## CsOsF6 (R-3), +3% uniaxial strain along [1-100]
HSE results
remark: doubtful: two programs disagree under PBEsol
shortest Cs–X distance (X in the first shell): 3.185 angstrom
first-shell Cs bond distance (max.): 3.384 angstrom
⟨ε⊥⟩: -0.580 %

## ordered Cs0.2K0.8H (C2/m)
r²SCAN results
shortest Cs–X distance (X in the first shell): 3.047 angstrom
first-shell Cs bond distance (max.): 3.077 angstrom